Computed values

Q: What does r2SCAN + spin-orbit coupling give for MnNiZn2 (space group Fm-3m)?
A: The orbital contribution to the Mn magnetic moment with spins oriented along the a axis is 0.007 Bohr magnetons and the orbital contribution to the Ni magnetic moment with spins oriented along the a axis is 0.015 Bohr magnetons.

Task: estimate the DFT-r2SCAN result for ScAl2CON (space group R-3m).
Answer: N-site Vzz -0.82 ×10²¹ V/m², N-site field-gradient asymmetry parameter 0.00, absolute value of eQV_zz/h at the nitrogen nucleus 0.404 MHz and position of the highest-frequency peak in the nitrogen NQR spectrum 0.303 MHz